First-principles data

Co7In in Fm-3m, on the lattice of Rh7In by hybrid DFT (HSE06) -> lowest optical phonon at the zone centre (negative if imaginary) 83.86 cm⁻¹
orthorhombic HfTaNi4Si4 in Cmmm, no. 65 by r2SCAN+rVV10 -> density of states within about 0.2 eV of the Fermi level 0.520 states/eV per atom
trigonal CsCu3O2 in P-3m1, no. 164 by hybrid DFT (HSE06) -> computed band gap 2.8 eV
double perovskite Ba2ScNbO6 by rev-vdW-DF2 (remark: doubtful: it includes the strain energy of another functional's geometry) -> formation energy -3.4 eV per atom
Cu3Ga in I4/mmm by DFT (r2SCAN) (remark: without LO-TO splitting) -> highest zone-center phonon 233 cm⁻¹
monoclinic LiAgAl2Te2Se2 in C2, no. 5 by hybrid DFT (HSE06) -> computed band gap 2.3 eV
2H-silicon carbide in P63mc, no. 186, +2.4% uniaxial strain along [1-100], other dimensions held by GFN1-xTB (tight binding) -> energy relative to the unstrained cell 7.813 meV/atom, uniaxial stress, positive in tension 9.081 GPa
orthorhombic Y2RuSi in Amm2, no. 38 by HISS -> volume 22 Å³ per atom
tetragonal Ca3Cd2Al in P4/mmm, no. 123 by rev-vdW-DF2 (remark: doubtful: it includes the strain energy of another functional's geometry) -> formation energy -0.3 eV per atom
rhombohedral NaLa2TaO6 in R3, no. 146 by HSE06+BSE (remark: doubtful) -> binding energy of the lowest direct exciton 0.988 eV, energy of the lowest bright exciton 5.048 eV, refractive index at 589 nm with excitons 2.128
monoclinic mercury(II) molybdate (HgMoO4) in C2/c, no. 15, +1.2% biaxial strain in the (100) plane by r2SCAN+SOC -> computed band gap 2.6 eV
Mg3PtGa3Ge2 in P-62m by DFT-LDA -> formation energy -0.4 eV per atom
hexagonal La2Ag6AlGa3 in P-6m2, no. 187 by vdW-DF3-opt1 -> formation energy -0.3 eV per atom
tetragonal Sr2CuO4 in I4/mmm, no. 139 by DFT (r2SCAN) (remark: without LO-TO splitting) -> highest zone-center phonon 554 cm⁻¹
trigonal Sc2InAl3N6 in P-3m1, no. 164, +1.6% biaxial strain in the (0001) plane by DFT (r2SCAN) (remark: without LO-TO splitting) -> highest zone-center phonon 736 cm⁻¹
orthorhombic MnIr in Cmmm, no. 65 by DFT (PBEsol) (remark: not the ground state) -> lowest optical phonon at the zone centre (negative if imaginary) 64.63 cm⁻¹